{"compound": "Al6As5Sb", "space_group": "R3", "system": "neutral Al vacancy (site 4 of 4), pure-element reservoirs, 48-atom supercell", "method": "DFT-r2SCAN", "formation energy [eV]": 4.66}
{"compound": "Pd7V", "space_group": "I4/mmm", "method": "MEAM (force field)", "bulk modulus [GPa]": 208}